{"compound": "bare Ru(0001) against amorphous Si₃N₄ having 4.3 NH₂ and 4.3 NH sites per nm²", "system": "initial uptake of bis(2,4-dimethylpentadienyl)ruthenium with no inhibitor, precursor partial pressure 10 Pa", "method": "transition-state theory on rev-vdW-DF2//r2SCAN+rVV10 (no better than guessing on published processes)", "remark": "this method missed its lab check on sticking probabilities; first steps on ideal surfaces, not a film's selectivity; one patch of a glass that a learned potential made; the slab has a lower form; this approach missed its lab check on selectivity; uptake on Ru(0001) may be too high", "log10(R_Ru(0001)/R_Si₃N₄) for uptake at 150 °C": 13.0, "log10(R_Ru(0001)/R_Si₃N₄) for uptake at 250 °C": 10.3, "log10(R_Ru(0001)/R_Si₃N₄) for uptake at 350 °C": 9.2}